Relaxed structures from a DFT study of an adlayer of Al(CH3) on Ir(100)

They can include metastable forms and reference structures, such as a clean host or a free molecule. Learned potentials proposed many of the starting structures, and made any amorphous part.

A slab (Al11C11H33Ir80), relaxed in rev-vdW-DF2 with the first 48 atoms held:
135
Lattice="10.9144 0 0 0 10.9144 0 0 0 25" pbc="T T F"
Ir 0 0 6
Ir 2.729 0 6
Ir 5.457 0 6
Ir 8.186 0 6
Ir 0 2.729 6
Ir 2.729 2.729 6
Ir 5.457 2.729 6
Ir 8.186 2.729 6
Ir 0 5.457 6
Ir 2.729 5.457 6
Ir 5.457 5.457 6
Ir 8.186 5.457 6
Ir 0 8.186 6
Ir 2.729 8.186 6
Ir 5.457 8.186 6
Ir 8.186 8.186 6
Ir 1.364 1.364 7.929
Ir 4.093 1.364 7.929
Ir 6.822 1.364 7.929
Ir 9.55 1.364 7.929
Ir 1.364 4.093 7.929
Ir 4.093 4.093 7.929
Ir 6.822 4.093 7.929
Ir 9.55 4.093 7.929
Ir 1.364 6.822 7.929
Ir 4.093 6.822 7.929
Ir 6.822 6.822 7.929
Ir 9.55 6.822 7.929
Ir 1.364 9.55 7.929
Ir 4.093 9.55 7.929
Ir 6.822 9.55 7.929
Ir 9.55 9.55 7.929
Ir 0 0 9.859
Ir 2.729 0 9.859
Ir 5.457 0 9.859
Ir 8.186 0 9.859
Ir 0 2.729 9.859
Ir 2.729 2.729 9.859
Ir 5.457 2.729 9.859
Ir 8.186 2.729 9.859
Ir 0 5.457 9.859
Ir 2.729 5.457 9.859
Ir 5.457 5.457 9.859
Ir 8.186 5.457 9.859
Ir 0 8.186 9.859
Ir 2.729 8.186 9.859
Ir 5.457 8.186 9.859
Ir 8.186 8.186 9.859
Ir 1.355 1.374 11.822
Ir 4.084 1.353 11.796
Ir 6.824 1.368 11.814
Ir 9.569 1.378 11.815
Ir 1.351 4.093 11.839
Ir 4.086 4.093 11.822
Ir 6.847 4.093 11.773
Ir 9.556 4.093 11.848
Ir 1.355 6.812 11.822
Ir 4.084 6.834 11.796
Ir 6.824 6.819 11.814
Ir 9.568 6.809 11.815
Ir 1.371 9.55 11.816
Ir 4.109 9.55 11.81
Ir 6.798 9.55 11.764
Ir 9.533 9.55 11.793
Ir 5.473 2.74 13.626
Ir 5.473 5.447 13.626
Ir 8.168 8.204 13.623
Ir 8.168 10.898 13.623
Ir 2.728 0 13.7
Ir 5.461 0.002 13.726
Ir 2.755 2.71 13.726
Ir 8.176 2.725 13.737
Ir 2.755 5.477 13.726
Ir 8.177 5.462 13.736
Ir 2.728 8.187 13.701
Ir 5.461 8.185 13.727
Ir 10.892 8.209 13.669
Ir 10.892 10.892 13.67
Ir 0.015 2.702 13.857
Ir 0.015 5.485 13.856
Al 9.321 1.157 15.443
Al 6.649 4.095 15.41
Al 9.321 7.03 15.443
Al 3.956 9.551 15.43
Al 6.947 9.551 15.41
Al 1.345 1.125 15.461
Al 4.336 1.555 15.453
Al 1.604 4.094 15.479
Al 9.557 4.094 15.489
Al 4.333 6.633 15.451
Al 1.342 7.063 15.461
H 3.244 4.075 17.339
C 1.183 0.903 17.421
C 8.927 0.985 17.364
C 4.69 1.642 17.391
C 2.147 4.094 17.373
C 6.696 4.101 17.38
C 9.94 4.102 17.434
C 4.67 6.548 17.391
C 8.923 7.213 17.363
C 1.176 7.29 17.42
C 3.57 9.554 17.355
C 6.824 9.555 17.376
H 7.835 0.945 17.464
H 5.783 1.666 17.498
H 5.762 6.552 17.515
H 7.83 7.242 17.46
H 0.881 8.332 17.623
H 2.938 8.698 17.581
H 2.977 10.434 17.59
H 0.898 10.774 17.628
H 10.545 3.229 17.693
H 10.554 4.972 17.68
H 9.322 8.162 17.747
H 6.288 8.666 17.73
H 6.281 10.441 17.724
H 9.336 0.043 17.759
H 0.403 1.54 17.845
H 4.295 2.556 17.847
H 7.222 3.217 17.762
H 5.685 4.094 17.798
H 7.207 4.997 17.754
H 4.292 5.623 17.838
H 0.4 6.649 17.847
H 7.81 9.56 17.844
H 1.816 3.218 17.938
H 1.846 4.985 17.929
H 4.323 0.796 17.974
H 2.112 1.127 17.96
H 9.285 1.799 17.999
H 9.288 6.41 18.007
H 2.104 7.076 17.963
H 4.271 7.384 17.968
H 4.439 9.532 18.016
H 9.06 4.112 18.084

A slab (Al11C11H33Ir80), relaxed in rev-vdW-DF2 with the first 48 atoms held:
135
Lattice="10.9144 0 0 0 10.9144 0 0 0 25" pbc="T T F"
Ir 0 0 6
Ir 2.729 0 6
Ir 5.457 0 6
Ir 8.186 0 6
Ir 0 2.729 6
Ir 2.729 2.729 6
Ir 5.457 2.729 6
Ir 8.186 2.729 6
Ir 0 5.457 6
Ir 2.729 5.457 6
Ir 5.457 5.457 6
Ir 8.186 5.457 6
Ir 0 8.186 6
Ir 2.729 8.186 6
Ir 5.457 8.186 6
Ir 8.186 8.186 6
Ir 1.364 1.364 7.929
Ir 4.093 1.364 7.929
Ir 6.822 1.364 7.929
Ir 9.55 1.364 7.929
Ir 1.364 4.093 7.929
Ir 4.093 4.093 7.929
Ir 6.822 4.093 7.929
Ir 9.55 4.093 7.929
Ir 1.364 6.822 7.929
Ir 4.093 6.822 7.929
Ir 6.822 6.822 7.929
Ir 9.55 6.822 7.929
Ir 1.364 9.55 7.929
Ir 4.093 9.55 7.929
Ir 6.822 9.55 7.929
Ir 9.55 9.55 7.929
Ir 0 0 9.859
Ir 2.729 0 9.859
Ir 5.457 0 9.859
Ir 8.186 0 9.859
Ir 0 2.729 9.859
Ir 2.729 2.729 9.859
Ir 5.457 2.729 9.859
Ir 8.186 2.729 9.859
Ir 0 5.457 9.859
Ir 2.729 5.457 9.859
Ir 5.457 5.457 9.859
Ir 8.186 5.457 9.859
Ir 0 8.186 9.859
Ir 2.729 8.186 9.859
Ir 5.457 8.186 9.859
Ir 8.186 8.186 9.859
Ir 6.82 1.342 11.774
Ir 1.364 1.385 11.774
Ir 4.091 1.366 11.817
Ir 9.55 1.363 11.811
Ir 1.362 4.095 11.848
Ir 4.079 4.11 11.815
Ir 6.818 4.092 11.813
Ir 9.571 4.088 11.778
Ir 1.377 6.81 11.818
Ir 4.093 6.82 11.839
Ir 6.809 6.832 11.818
Ir 9.55 6.822 11.81
Ir 4.108 9.535 11.812
Ir 6.825 9.549 11.846
Ir 1.366 9.55 11.815
Ir 9.531 9.555 11.779
Ir 0.003 0.007 13.631
Ir 2.715 0.015 13.629
Ir 5.469 2.714 13.631
Ir 8.18 2.719 13.624
Ir 8.202 5.433 13.625
Ir 10.9 8.207 13.63
Ir 5.454 0.013 13.731
Ir 8.197 0.01 13.737
Ir 2.728 2.716 13.738
Ir 10.901 2.719 13.729
Ir 5.474 5.438 13.745
Ir 10.889 5.47 13.738
Ir 2.72 8.207 13.738
Ir 8.21 8.174 13.736
Ir 2.727 5.466 13.841
Ir 5.461 8.178 13.83
Al 1.346 1.189 15.412
Al 6.832 1.541 15.411
Al 9.353 4.014 15.413
Al 9.746 9.611 15.418
Al 4.276 3.867 15.454
Al 1.329 4.103 15.461
Al 7.068 6.6 15.461
Al 4.103 6.821 15.489
Al 1.156 7.051 15.454
Al 6.844 9.544 15.458
Al 3.906 9.786 15.452
C 9.19 3.556 17.319
C 7.474 6.177 17.345
C 1.365 1.235 17.384
C 6.743 1.491 17.38
C 4.376 3.571 17.399
C 1.161 4.448 17.404
C 0.956 7.518 17.356
H 1.127 8.598 17.45
C 6.856 9.194 17.405
C 9.834 9.935 17.358
C 3.781 10.132 17.389
H 3.737 0.307 17.524
H 9.696 2.592 17.48
H 8.135 3.406 17.545
H 7.195 5.134 17.538
H 8.567 6.256 17.473
C 4.146 6.78 17.468
H 4.424 2.487 17.566
H 0.327 5.132 17.576
H 10.845 10.246 17.626
H 9.156 10.759 17.619
H 5.891 0.883 17.707
H 10.835 7.32 17.674
H 6.016 8.539 17.654
H 7.769 8.665 17.679
H 1.527 0.24 17.803
H 7.661 1.077 17.815
H 0.412 1.609 17.778
H 2.174 1.877 17.755
H 6.601 2.489 17.8
H 5.285 4.022 17.82
H 2.052 4.95 17.785
H 5.123 6.459 17.841
H 2.858 9.705 17.803
H 3.417 6.062 17.854
H 3.907 7.753 17.91
H 0.989 3.556 18.01
H 3.529 3.951 17.974
H 9.577 4.281 18.039
H 9.585 9.072 17.984
H 4.615 9.758 17.984
H 6.795 10.088 18.028
H 7.008 6.798 18.112
H 1.625 7.009 18.052

A slab (Al11C11H33Ir80), relaxed in rev-vdW-DF2 with the first 48 atoms held:
135
Lattice="10.9144 0 0 0 10.9144 0 0 0 25" pbc="T T F"
Ir 0 0 6
Ir 2.729 0 6
Ir 5.457 0 6
Ir 8.186 0 6
Ir 0 2.729 6
Ir 2.729 2.729 6
Ir 5.457 2.729 6
Ir 8.186 2.729 6
Ir 0 5.457 6
Ir 2.729 5.457 6
Ir 5.457 5.457 6
Ir 8.186 5.457 6
Ir 0 8.186 6
Ir 2.729 8.186 6
Ir 5.457 8.186 6
Ir 8.186 8.186 6
Ir 1.364 1.364 7.929
Ir 4.093 1.364 7.929
Ir 6.822 1.364 7.929
Ir 9.55 1.364 7.929
Ir 1.364 4.093 7.929
Ir 4.093 4.093 7.929
Ir 6.822 4.093 7.929
Ir 9.55 4.093 7.929
Ir 1.364 6.822 7.929
Ir 4.093 6.822 7.929
Ir 6.822 6.822 7.929
Ir 9.55 6.822 7.929
Ir 1.364 9.55 7.929
Ir 4.093 9.55 7.929
Ir 6.822 9.55 7.929
Ir 9.55 9.55 7.929
Ir 0 0 9.859
Ir 2.729 0 9.859
Ir 5.457 0 9.859
Ir 8.186 0 9.859
Ir 0 2.729 9.859
Ir 2.729 2.729 9.859
Ir 5.457 2.729 9.859
Ir 8.186 2.729 9.859
Ir 0 5.457 9.859
Ir 2.729 5.457 9.859
Ir 5.457 5.457 9.859
Ir 8.186 5.457 9.859
Ir 0 8.186 9.859
Ir 2.729 8.186 9.859
Ir 5.457 8.186 9.859
Ir 8.186 8.186 9.859
Ir 1.364 1.361 11.8
Ir 4.099 1.381 11.816
Ir 6.813 1.37 11.825
Ir 9.552 1.351 11.811
Ir 1.375 4.093 11.812
Ir 4.106 4.084 11.82
Ir 6.802 4.072 11.797
Ir 9.532 4.115 11.768
Ir 1.356 6.831 11.822
Ir 4.079 6.804 11.791
Ir 6.819 6.821 11.816
Ir 9.569 6.838 11.806
Ir 1.35 9.547 11.825
Ir 9.562 9.535 11.816
Ir 4.091 9.557 11.827
Ir 6.841 9.562 11.791
Ir 8.207 2.752 13.645
Ir 10.887 2.755 13.588
Ir 8.18 5.45 13.625
Ir 5.46 8.184 13.622
Ir 0.017 0.027 13.738
Ir 2.736 0.008 13.703
Ir 2.7 2.714 13.72
Ir 10.89 5.435 13.661
Ir 2.723 5.453 13.709
Ir 5.448 5.461 13.72
Ir 2.745 8.169 13.719
Ir 8.181 8.188 13.723
Ir 5.48 10.901 13.718
Ir 8.2 10.911 13.706
Ir 5.469 2.727 13.882
Ir 0.003 8.174 13.872
Al 1.1 1.633 15.45
Al 6.938 4.288 15.442
Al 9.338 6.667 15.436
Al 4.283 6.994 15.435
Al 6.644 9.371 15.433
Al 4.117 1.161 15.472
Al 7.103 1.398 15.455
Al 3.901 4.079 15.47
Al 1.33 6.591 15.458
Al 1.59 9.559 15.463
Al 9.571 9.694 15.473
C 7.755 1.485 17.315
C 0.607 2.11 17.298
H 0.624 3.211 17.336
C 4.301 1.036 17.438
H 8.402 2.37 17.384
C 3.423 3.959 17.378
C 6.766 4.319 17.409
C 1.139 6.431 17.421
C 8.958 6.539 17.363
C 4.455 7.016 17.398
C 6.545 9.332 17.403
C 2.033 9.657 17.382
H 3.126 9.726 17.443
C 9.826 9.738 17.438
H 8.39 0.615 17.491
H 10.479 1.796 17.452
H 7.868 6.541 17.484
H 2.937 3.001 17.564
H 2.679 4.727 17.597
H 5.519 7.081 17.647
H 4.802 0.101 17.708
H 6.163 3.471 17.747
H 6.268 5.237 17.742
H 0.74 5.433 17.66
H 10.551 8.973 17.731
H 5.499 9.225 17.705
H 10.248 10.703 17.747
H 4.91 1.862 17.823
H 9.339 5.594 17.774
H 0.421 7.159 17.81
H 3.953 7.887 17.836
H 7.092 8.468 17.802
H 7.735 4.256 17.915
H 4.061 6.121 17.881
H 6.935 10.234 17.878
H 1.614 10.541 17.877
H 3.341 1.06 17.966
H 2.076 6.573 17.967
H 9.359 7.356 17.967
H 1.72 8.777 17.953
H 8.913 9.562 18.013
H 7.009 1.537 18.115
H 1.214 1.728 18.129
H 4.249 4.061 18.089

A slab (Al12C12H36Ir80), relaxed in rev-vdW-DF2 with the first 48 atoms held:
140
Lattice="10.9144 0 0 0 10.9144 0 0 0 25" pbc="T T F"
Ir 0 0 6
Ir 2.729 0 6
Ir 5.457 0 6
Ir 8.186 0 6
Ir 0 2.729 6
Ir 2.729 2.729 6
Ir 5.457 2.729 6
Ir 8.186 2.729 6
Ir 0 5.457 6
Ir 2.729 5.457 6
Ir 5.457 5.457 6
Ir 8.186 5.457 6
Ir 0 8.186 6
Ir 2.729 8.186 6
Ir 5.457 8.186 6
Ir 8.186 8.186 6
Ir 1.364 1.364 7.929
Ir 4.093 1.364 7.929
Ir 6.822 1.364 7.929
Ir 9.55 1.364 7.929
Ir 1.364 4.093 7.929
Ir 4.093 4.093 7.929
Ir 6.822 4.093 7.929
Ir 9.55 4.093 7.929
Ir 1.364 6.822 7.929
Ir 4.093 6.822 7.929
Ir 6.822 6.822 7.929
Ir 9.55 6.822 7.929
Ir 1.364 9.55 7.929
Ir 4.093 9.55 7.929
Ir 6.822 9.55 7.929
Ir 9.55 9.55 7.929
Ir 0 0 9.859
Ir 2.729 0 9.859
Ir 5.457 0 9.859
Ir 8.186 0 9.859
Ir 0 2.729 9.859
Ir 2.729 2.729 9.859
Ir 5.457 2.729 9.859
Ir 8.186 2.729 9.859
Ir 0 5.457 9.859
Ir 2.729 5.457 9.859
Ir 5.457 5.457 9.859
Ir 8.186 5.457 9.859
Ir 0 8.186 9.859
Ir 2.729 8.186 9.859
Ir 5.457 8.186 9.859
Ir 8.186 8.186 9.859
Ir 1.379 1.347 11.782
Ir 4.1 1.381 11.809
Ir 6.809 1.37 11.817
Ir 9.548 1.359 11.816
Ir 1.366 4.099 11.816
Ir 4.106 4.087 11.817
Ir 6.815 4.077 11.809
Ir 9.536 4.11 11.782
Ir 1.358 6.838 11.809
Ir 4.079 6.804 11.782
Ir 6.823 6.816 11.816
Ir 9.563 6.827 11.817
Ir 1.352 9.545 11.817
Ir 9.557 9.534 11.809
Ir 4.091 9.556 11.816
Ir 6.836 9.568 11.782
Ir 0 2.729 13.606
Ir 5.457 8.186 13.606
Ir 0.017 0.011 13.712
Ir 2.737 0.005 13.7
Ir 2.712 2.712 13.703
Ir 8.202 2.745 13.703
Ir 10.897 5.446 13.712
Ir 2.721 5.462 13.7
Ir 5.44 5.468 13.712
Ir 8.178 5.452 13.7
Ir 2.745 8.169 13.703
Ir 8.169 8.203 13.703
Ir 5.474 10.904 13.712
Ir 8.194 10.91 13.7
Ir 5.457 2.729 13.88
Ir 0 8.186 13.88
Al 1.171 1.547 15.423
Al 9.744 3.911 15.423
Al 4.287 7.004 15.423
Al 6.628 9.368 15.423
Al 4.115 1.165 15.472
Al 7.055 1.369 15.455
Al 3.859 4.088 15.455
Al 6.8 4.292 15.471
Al 1.343 6.622 15.472
Al 9.317 6.826 15.455
Al 1.598 9.545 15.455
Al 9.572 9.749 15.471
C 7.591 1.418 17.346
C 3.324 4.04 17.347
C 8.78 6.875 17.346
C 2.133 9.497 17.347
C 4.257 1.172 17.45
C 0.873 1.504 17.371
C 10.041 3.954 17.371
C 6.657 4.286 17.45
C 1.2 6.629 17.45
C 4.584 6.961 17.371
C 6.33 9.412 17.371
C 9.714 9.743 17.45
H 8.324 0.627 17.519
H 10.7 1.478 17.499
H 8.103 2.364 17.51
H 2.812 3.093 17.511
H 0.214 3.979 17.498
H 2.59 4.83 17.518
H 8.047 6.084 17.518
H 5.671 6.936 17.499
H 8.268 7.822 17.51
H 2.644 8.55 17.512
H 5.243 9.437 17.498
H 2.867 10.288 17.519
H 4.754 0.268 17.811
H 4.859 2.027 17.773
H 6.055 3.431 17.773
H 6.161 5.19 17.811
H 0.703 5.725 17.811
H 0.598 7.484 17.772
H 10.316 8.888 17.773
H 10.21 10.647 17.811
H 1.289 0.624 17.86
H 1.232 2.388 17.903
H 9.683 3.07 17.904
H 9.626 4.834 17.859
H 4.168 6.081 17.86
H 4.225 7.845 17.903
H 6.689 8.528 17.904
H 6.746 10.292 17.86
H 3.294 1.252 17.963
H 7.62 4.205 17.962
H 2.163 6.709 17.963
H 8.751 9.663 17.962
H 6.8 1.338 18.098
H 4.114 4.122 18.099
H 9.571 6.795 18.099
H 1.342 9.579 18.099

A slab (Al12C12H36Ir80), relaxed in rev-vdW-DF2 with the first 48 atoms held:
140
Lattice="10.9144 0 0 0 10.9144 0 0 0 25" pbc="T T F"
Ir 0 0 6
Ir 2.729 0 6
Ir 5.457 0 6
Ir 8.186 0 6
Ir 0 2.729 6
Ir 2.729 2.729 6
Ir 5.457 2.729 6
Ir 8.186 2.729 6
Ir 0 5.457 6
Ir 2.729 5.457 6
Ir 5.457 5.457 6
Ir 8.186 5.457 6
Ir 0 8.186 6
Ir 2.729 8.186 6
Ir 5.457 8.186 6
Ir 8.186 8.186 6
Ir 1.364 1.364 7.929
Ir 4.093 1.364 7.929
Ir 6.822 1.364 7.929
Ir 9.55 1.364 7.929
Ir 1.364 4.093 7.929
Ir 4.093 4.093 7.929
Ir 6.822 4.093 7.929
Ir 9.55 4.093 7.929
Ir 1.364 6.822 7.929
Ir 4.093 6.822 7.929
Ir 6.822 6.822 7.929
Ir 9.55 6.822 7.929
Ir 1.364 9.55 7.929
Ir 4.093 9.55 7.929
Ir 6.822 9.55 7.929
Ir 9.55 9.55 7.929
Ir 0 0 9.859
Ir 2.729 0 9.859
Ir 5.457 0 9.859
Ir 8.186 0 9.859
Ir 0 2.729 9.859
Ir 2.729 2.729 9.859
Ir 5.457 2.729 9.859
Ir 8.186 2.729 9.859
Ir 0 5.457 9.859
Ir 2.729 5.457 9.859
Ir 5.457 5.457 9.859
Ir 8.186 5.457 9.859
Ir 0 8.186 9.859
Ir 2.729 8.186 9.859
Ir 5.457 8.186 9.859
Ir 8.186 8.186 9.859
Ir 4.099 1.348 11.809
Ir 1.378 1.382 11.782
Ir 6.809 1.359 11.817
Ir 9.548 1.37 11.816
Ir 1.352 4.099 11.817
Ir 4.091 4.087 11.816
Ir 6.836 4.075 11.782
Ir 9.557 4.109 11.809
Ir 1.358 6.805 11.809
Ir 4.079 6.839 11.782
Ir 6.823 6.827 11.816
Ir 9.563 6.816 11.817
Ir 1.366 9.544 11.816
Ir 9.536 9.532 11.782
Ir 4.106 9.556 11.817
Ir 6.815 9.567 11.809
Ir 0 0 13.606
Ir 5.457 5.457 13.606
Ir 2.712 0.017 13.704
Ir 0.016 2.719 13.712
Ir 2.736 2.724 13.7
Ir 5.474 2.739 13.712
Ir 8.193 2.733 13.7
Ir 8.169 5.44 13.704
Ir 2.746 5.474 13.704
Ir 2.721 8.181 13.7
Ir 5.441 8.176 13.712
Ir 8.178 8.19 13.7
Ir 10.898 8.196 13.712
Ir 8.203 10.897 13.704
Ir 5.457 0 13.88
Ir 0 5.457 13.88
Al 1.167 1.185 15.424
Al 6.625 4.273 15.424
Al 4.29 6.642 15.424
Al 9.747 9.73 15.424
Al 7.056 1.359 15.455
Al 4.113 1.562 15.47
Al 9.57 3.895 15.471
Al 1.599 4.099 15.455
Al 9.316 6.816 15.455
Al 1.344 7.019 15.471
Al 6.802 9.353 15.47
Al 3.858 9.556 15.455
C 7.601 1.313 17.345
C 2.144 4.144 17.345
C 8.771 6.771 17.345
C 3.313 9.602 17.345
C 0.843 1.245 17.368
C 4.242 1.545 17.449
C 9.699 3.913 17.449
C 6.3 4.213 17.368
C 4.614 6.702 17.368
C 1.215 7.002 17.449
C 6.673 9.37 17.449
C 10.072 9.67 17.368
H 8.165 0.392 17.49
H 10.666 1.245 17.473
H 8.291 2.139 17.528
H 2.833 3.318 17.528
H 5.209 4.213 17.474
H 2.707 5.065 17.49
H 8.207 5.85 17.49
H 5.705 6.702 17.473
H 8.082 7.597 17.528
H 2.624 8.776 17.529
H 0.248 9.67 17.473
H 2.75 10.523 17.49
H 4.855 0.697 17.771
H 1.226 2.144 17.847
H 4.72 2.454 17.821
H 10.177 3.005 17.822
H 6.683 3.313 17.848
H 10.312 4.761 17.77
H 0.603 6.155 17.771
H 4.231 7.602 17.847
H 0.738 7.911 17.822
H 6.195 8.462 17.822
H 9.688 8.771 17.848
H 6.06 10.218 17.77
H 1.213 0.381 17.926
H 6.671 5.076 17.926
H 4.244 5.839 17.926
H 9.702 10.534 17.926
H 3.275 1.443 17.951
H 8.732 4.015 17.951
H 2.182 6.901 17.951
H 7.639 9.472 17.951
H 6.81 1.34 18.101
H 1.353 4.117 18.101
H 9.562 6.798 18.101
H 4.104 9.575 18.101

A slab (Al12C12H36Ir80), relaxed in rev-vdW-DF2 with the first 48 atoms held:
140
Lattice="10.9144 0 0 0 10.9144 0 0 0 25" pbc="T T F"
Ir 0 0 6
Ir 2.729 0 6
Ir 5.457 0 6
Ir 8.186 0 6
Ir 0 2.729 6
Ir 2.729 2.729 6
Ir 5.457 2.729 6
Ir 8.186 2.729 6
Ir 0 5.457 6
Ir 2.729 5.457 6
Ir 5.457 5.457 6
Ir 8.186 5.457 6
Ir 0 8.186 6
Ir 2.729 8.186 6
Ir 5.457 8.186 6
Ir 8.186 8.186 6
Ir 1.364 1.364 7.929
Ir 4.093 1.364 7.929
Ir 6.822 1.364 7.929
Ir 9.55 1.364 7.929
Ir 1.364 4.093 7.929
Ir 4.093 4.093 7.929
Ir 6.822 4.093 7.929
Ir 9.55 4.093 7.929
Ir 1.364 6.822 7.929
Ir 4.093 6.822 7.929
Ir 6.822 6.822 7.929
Ir 9.55 6.822 7.929
Ir 1.364 9.55 7.929
Ir 4.093 9.55 7.929
Ir 6.822 9.55 7.929
Ir 9.55 9.55 7.929
Ir 0 0 9.859
Ir 2.729 0 9.859
Ir 5.457 0 9.859
Ir 8.186 0 9.859
Ir 0 2.729 9.859
Ir 2.729 2.729 9.859
Ir 5.457 2.729 9.859
Ir 8.186 2.729 9.859
Ir 0 5.457 9.859
Ir 2.729 5.457 9.859
Ir 5.457 5.457 9.859
Ir 8.186 5.457 9.859
Ir 0 8.186 9.859
Ir 2.729 8.186 9.859
Ir 5.457 8.186 9.859
Ir 8.186 8.186 9.859
Ir 4.083 1.35 11.789
Ir 1.364 1.386 11.8
Ir 6.825 1.358 11.812
Ir 9.563 1.371 11.821
Ir 1.351 4.093 11.83
Ir 4.085 4.093 11.811
Ir 6.835 4.093 11.753
Ir 9.553 4.093 11.834
Ir 1.364 6.8 11.8
Ir 4.084 6.836 11.789
Ir 6.825 6.827 11.812
Ir 9.563 6.815 11.821
Ir 1.359 9.55 11.822
Ir 4.107 9.55 11.812
Ir 6.814 9.55 11.778
Ir 9.533 9.55 11.809
Ir 5.469 2.738 13.611
Ir 5.469 5.447 13.611
Ir 0 0.004 13.699
Ir 2.726 0.009 13.695
Ir 5.453 0.002 13.725
Ir 2.756 2.713 13.713
Ir 8.158 2.742 13.707
Ir 8.158 5.444 13.706
Ir 2.756 5.473 13.714
Ir 0 8.182 13.699
Ir 2.726 8.177 13.694
Ir 5.453 8.184 13.725
Ir 8.168 8.199 13.707
Ir 8.168 10.901 13.708
Ir 0.018 2.712 13.859
Ir 0.018 5.474 13.859
Al 4.338 1.553 15.438
Al 6.62 4.093 15.4
Al 4.341 6.633 15.438
Al 9.763 9.55 15.425
Al 3.883 9.55 15.432
Al 6.803 9.551 15.443
Al 1.366 1.177 15.473
Al 9.276 1.36 15.451
Al 1.62 4.093 15.472
Al 9.563 4.093 15.47
Al 9.276 6.826 15.451
Al 1.367 7.01 15.473
C 8.72 1.359 17.341
C 2.218 4.095 17.345
C 8.706 6.824 17.336
C 3.377 9.547 17.335
C 10.219 9.542 17.342
H 0.4 9.558 17.326
C 4.738 1.498 17.369
H 5.834 1.451 17.425
C 6.343 4.086 17.353
C 9.773 4.096 17.443
C 4.752 6.686 17.368
H 5.848 6.725 17.416
C 6.737 9.552 17.425
H 8.085 0.489 17.511
C 1.307 1.232 17.456
H 8.102 2.246 17.483
H 2.836 3.208 17.491
H 5.257 4.089 17.497
H 2.868 4.962 17.475
H 8.074 5.944 17.464
C 1.313 6.957 17.455
H 8.082 7.702 17.505
H 2.766 8.664 17.526
H 2.742 10.413 17.523
H 0.685 2.067 17.791
H 10.335 3.216 17.761
H 10.34 4.974 17.755
H 0.665 6.145 17.795
H 6.205 8.67 17.794
H 6.208 10.438 17.792
H 0.887 0.321 17.885
H 4.34 0.625 17.883
H 2.294 1.386 17.902
H 4.425 2.384 17.927
H 6.726 3.199 17.862
H 6.732 4.963 17.875
H 4.436 5.803 17.93
H 2.297 6.772 17.898
H 4.363 7.563 17.884
H 0.926 7.882 17.884
H 9.905 8.652 17.883
H 7.732 9.55 17.885
H 9.878 10.412 17.901
H 8.831 4.1 17.998
H 9.507 1.378 18.102
H 1.458 4.116 18.133
H 9.483 6.79 18.106
H 4.2 9.559 18.058
